Calculated properties

PET-OMat-S (machine-learned potential) run on L12 NbRu3 in Pm-3m, Sc substituting for Nb, 1 in 8 finished: ΔE_sub = 0.36 eV
WC run on CaMgLa2 in P4/mmm, (110) surface, 8.5 Å film finished: E_vac − EF = 2.10 eV
EAM (force field) run on Ag5Pt7 in P2/m, (100) surface plane, 11.9 Å thick layer finished: surface energy = 2.11 J m-2
HSE06 run on Zr3Ta2WC6 in P1, neutral C interstitial, 36-atom cell, from the pure elements (remark: doubtful: it includes the strain energy of another functional's geometry) finished: energy of formation = 4.85 eV
BEEF-vdW run on CrGe2F6 in P-1, sheet, 1 layer finished: ionization potential = 4.14 eV
PBEsol run on NbSr2O4 in I4/mmm finished: lowest q = 0 optical phonon frequency ν_opt (minus sign if imaginary) = 87.13 cm-1
r²SCAN+SOC run on Au4Si in C2221, (110) surface plane, 14.0 Å thick layer (remark: doubtful) finished: D(E) averaged from about 0.2 eV below to about 0.2 eV above EF = 0.172 states/eV per atom
r2SCAN run on InMgCa3 in Cmcm, (001) surface plane, 8.2 Å thick layer finished: E_vac − EF = 3.19 eV
r²SCAN+D3(BJ) run on β-InSe in P63/mmc, Al substituting for In, 1 in 16 finished: cell length a = 4.002 Å, unit-cell parameter c = 17.02 Å, average distance from the dopant site to its 4 nearest neighbors = 2.508 Å, ΔV_atom/V_atom = -1.063 %
sX-LDA run on WMo3S4Te4 in P-6m2, Se substituting for S (next to 3 Mo), 1 in 16 finished: calculated occupied-unoccupied gap = 0.000 eV
PBEsol run on NiRh2 in Pmmn (remark: without LO-TO splitting) finished: top zone-centre optical mode = 246 cm-1
evGW0@r²SCAN run on Ag6SrF8 in R-3 finished: calculated largest gap near EF = 2.969 eV, calculated occupied-unoccupied gap = 2.969 eV
PBEsol run on Pb2MgS3 in Immm, (010) surface plane, 11.5 Å thick layer finished: EA = 3.26 eV
PET-OMat-S (machine-learned potential) run on Sc8PdCu2 in C2/m, neutral Cu-on-Sc antisite (site 1 of 4), 33-atom cell, from the pure elements finished: energy of formation = 0.22 eV
r2SCAN run on Zn3Mg2SSe4 in Cm, (010) surface plane, 4.0 Å thick layer finished: surface energy = 0.40 J m-2
HSE06 run on AuNbZr2 in P4/mmm, (110) surface plane, 4.8 Å thick layer (remark: doubtful: it includes the strain energy of another functional's geometry) finished: surface energy = 1.70 J m-2
PBEsol run on In4PSb3 in Cm finished: D(E) averaged from about 0.4 eV below to about 0.4 eV above EF = 0.069 states/eV per atom
r2SCAN run on WV6O12 in R-3 finished: mean atomic volume = 10.1 A^3/atom
r²SCAN+SOC run on Ta8Pt in I4/mmm, (100) surface, 9.6 Å film (remark: doubtful: it includes the strain energy of another functional's geometry) finished: surface energy = 3.33 J m-2
PBEsol run on GeSnO4 in I41md finished: E_form = -1.74 eV atom⁻¹
HSE06 run on ZrFeBr6 in C2/m, Te-on-Br substitution (site 2 of 2), 1 out of 24 (remark: doubtful) finished: calculated largest gap near EF = 1.247 eV
r²SCAN+SOC run on Pd3Pt3Ge2Si in P-6 finished: D(E) averaged from about 0.4 eV below to about 0.4 eV above EF = 0.218 states/eV per atom
r2SCAN run on LaSrNaBr6 in P3, neutral La self-interstitial, calculated in a cell of 27 atoms finished: greatest distance moved by any host atom = 1.603 Å
r2SCAN run on Al2CoIr2MnTi2 in P-4m2, neutral antisite Co on the Mn sublattice, calculated in a cell of 32 atoms (remark: doubtful) finished: average outward breathing displacement of the defect's nearest neighbours = -0.019 Å, greatest distance moved by any host atom = 0.073 Å